Calculated properties

| crystal | system | theory | remark | electric quadrupole coupling constant C_Q of the O-17 nucleus [MHz] |
|---|---|---|---|---|
| amorphous phase of InGaZnO₄ (270 K/ps quench) | O atom (bonded to 2 In and 1 Ga; 2.65 Å from the defect) at interstitial H (charge -1; as a hydroxyl; nearest metals Zn at 2.4 Å, Ga at 2.4 Å, Ga at 2.5 Å, In at 2.7 Å and Zn at 2.7 Å) | HSE06 on r2SCAN geometries | such values missed their lab check; a learned potential made the glass; the structure isn't a minimum in HSE06; it may ionize in a larger cell; metals trap two of the electrons, and in HSE06 such forms are almost never as stable as charge +1 | 4.10 |